Computed values

* TaFe₃ (space group P4/mmm, no. 123): DFT-r2SCAN (remark: the magnetic order is undecided) highest magnetic moment on any atom 2.87 μ_B, magnetic polarization J 1.31 T, abs(P(E_F)) 4 %, ferromagnetic stabilization energy relative to the lowest competing magnetic order 0.0 meV per magnetic atom
* Ba6Hf3TaMoTcO18 (space group Pm): DFT-r2SCAN highest magnetic moment on any atom 1.62 μ_B, magnetic polarization J 0.00 T, ferromagnetic stabilization energy relative to the lowest competing magnetic order -77.9 meV per magnetic atom
* NbCrP₃ (space group P2₁/m, no. 11), spin polarisation off: r2SCAN+rVV10 volume 14.4 Å³/atom
* Fe₄Pt (space group R-3m, no. 166): DFT-r2SCAN crystallographic density D_x 10.91 g cm⁻³, E_compound − E_competing phases 8 meV per atom, atomization energy per atom 5.04 eV per atom, DOS at the Fermi level 0.49 per eV per atom
* Y₅Sb₃O₁₄ (space group P1, no. 1), spin polarisation off: DFT-r2SCAN crystallographic density D_x 5.76 g cm⁻³, atomization energy per atom 6.02 eV per atom
* AlTiTaO₆ (space group P321, no. 150): DFT-r2SCAN crystallographic density D_x 6.44 g cm⁻³, E_compound − E_competing phases 1 meV per atom, atomization energy per atom 6.93 eV per atom
* antiperovskite Mg₃AsN (space group Pm-3m, no. 221): diffusion Monte Carlo on cohesion (with LDA's fixed nodes, against r2SCAN) diffusion Monte Carlo correction to the cohesive energy -0.17 eV per atom
* cubic CaZrF₆ (space group Fm-3m, no. 225): SCAN calculated lowest direct bandgap 7.68 eV
* Sc46Ta15Al47 (space group Fm-3m): DFT-r2SCAN crystallographic density D_x 4.90 g cm⁻³, E_compound − E_competing phases 27 meV per atom, atomization energy per atom 4.78 eV per atom, DOS at the Fermi level 0.44 per eV per atom
* KBa2Nb2MoO9 (space group Cmcm): DFT-r2SCAN volume 13.4 Å³/atom
* (NH₄)₂Rb₃Al₄TaF₂₂ (space group P1, no. 1): DFT-HSE06 calculated lowest direct bandgap 4.55 eV, crystallographic density D_x 3.36 g cm⁻³, E_compound − E_competing phases 20 meV per atom
* LaRuH₆ (space group P2/c, no. 13): DFT-r2SCAN magnetic moment per atom 0.00 Bohr magnetons per atom
* NbFe₂Rh₃ (space group P4mm, no. 99): DFT-r2SCAN volume 13.7 Å³/atom
* LiMn₂Al(1 1 0) (space group F-43m, no. 216): DFT-r2SCAN work function 4.20 eV
* C₃H (space group R-3m, no. 166): r2SCAN+rVV10 volume 6.0 Å³/atom
* SrTiC (space group P4/nmm, no. 129): DFT-r2SCAN volume 26.2 Å³/atom